Computed values

Task: estimate the GGA-PBEsol result for the band of the C-H stretch of CH3 bonded to N (the 6th highest in wavenumber of 7 such; 4 modes per cell) at the reacting site after the step Ta(NMe2)5 → Ta(NMe2)4* + NMe2* on adsorbate-free Ru(0001) (1.0 nm² per periodic cell) (remark: another conformer than in r2SCAN+rVV10; the product may have lower forms).
Answer: average length of the stretching bonds 1.133 Å

Q: What does rev-vdW-DF2 give for the band of the Al-O stretch of OH bonded to two Al (one mode per cell) at the reacting site after the step O-H* + RuCp2 → O-Ru(C5H5)* + CpH on hydroxylated α-Al2O3(0001), with 15.3 bridging OH per nm² (1.4 nm² cell) (remark: the product may have lower forms)?
A: The average length of the stretching bonds is 1.835 Å.

Task: estimate the r²SCAN+rVV10 result for the band of the symmetric C-H stretch of CH3 bonded to Al (one mode per cell) at the reacting site after the step O-SiMe3* + AlMe2(OiPr) → O-AlMe(OiPr)* + SiMe4 (earlier: SiMe3(NMe2) binds at O-H and loses NMe2 as HNMe2) on α-cristobalite SiO₂(101) with a single-silanol density of 4.9 nm⁻² (1.6 nm² per periodic cell) (remark: the product may have lower forms).
Answer: average length of the stretching bonds 1.096 Å and Cartesian IFC between the bonded atoms in the bond direction 29.7 eV/Å²

Q: What does rev-vdW-DF2 give for the band of the O-H stretch of hydrogen-bonded OH bonded to two Hf (the higher in wavenumber of 2 such; one mode per cell) at the reacting site before the step O-H* + O-MoO2Cl* → (O)2MoO2* + HCl (earlier: MoO2Cl2 binds at O-H and loses Cl as HCl) on hydroxylated (-111) face of monoclinic-phase HfO₂ with singly coordinated OH at 2.3 nm⁻² and bridging OH at 2.3 nm⁻² (1.3 nm² per periodic cell) (remark: other bonds also changed, which the equation doesn't show)?
A: The average length of the stretching bonds is 0.981 Å.

Task: estimate the r²SCAN+rVV10 result for the band of the antisymmetric Si-N stretch of N bonded to two C and Si (mixed with the symmetric N-C stretch of CH3 bonded to N; one mode per cell) at the reacting site after the step N-H* + SiMe2(NMe2)2 → N-SiMe(NMe2)2* + CH4 on β-Si3N4(0001) with 6.0 NH2 and 6.0 NH per nm² (1.5 nm² cell) (remark: the product may have lower forms).
Answer: average length of the stretching bonds 1.736 Å, Cartesian IFC between the bonded atoms in the bond direction 18.7 eV/Å² and share of the assigned vibration in the band 44 %

Task: estimate the rev-vdW-DF2 result for the band of the antisymmetric N-C stretch of CH3 bonded to N (mixed with the rock of CH3 bonded to N; one mode per cell) at the reacting site before the step O-H* + O-SiMe2(NMe2)* → (O)2SiMe2* + HNMe2 (earlier: SiMe2(NMe2)2 binds at O-H and loses NMe2 as HNMe2) on amorphous InGaZnO4 with 6.9 OH per nm² (1.2 nm² cell) (remark: one small patch, and a learned potential made the glass).
Answer: average length of the stretching bonds 1.472 Å

Q: What does r²SCAN+rVV10 give for the band of the antisymmetric C-H stretch of CH2 bonded to C and Ir (one mode per cell) at the reacting site after the step Ru(EtCp)2 → C14H17Ru* + H* (Ru(EtCp)2 dissociates at a C-H bond of an ethyl's CH3) on O/Ir(111) at θ = 1/4 ML, fcc hollow sites, (2×2) (1.0 nm² per periodic cell) (remark: the product may have lower forms)?
A: The average length of the stretching bonds is 1.095 Å and the Cartesian IFC between the bonded atoms in the bond direction is 29.4 eV/Å².

Task: estimate the r²SCAN+rVV10 result for the band of the Mo-C stretch of CH bonded to two C and Mo (mixed with the symmetric Mo-C stretch of CH bonded to two C and two Mo; one mode per cell) at the reacting site after the step C5H5* → C5H4* + H* (earlier: Cp is adsorbed alone) on bare Mo(110) (1.1 nm² cell) (remark: the product may have lower forms).
Answer: average length of the stretching bonds 2.343 Å, Cartesian IFC between the bonded atoms in the bond direction 4.1 eV/Å² and share of the assigned vibration in the band 28 %

Task: estimate the GGA-PBEsol result for the band of the Si-H stretch of SiH bonded to Ge and two Si (one mode per cell) beside the reacting site before the step SiH2Cl2(g) → SiH2Cl* + Cl* (at two bonded surface atoms (bare Si and bare Ge)) on otherwise hydrogen-terminated Si(110) surface (1.3 nm² per periodic cell).
Answer: average length of the stretching bonds 1.512 Å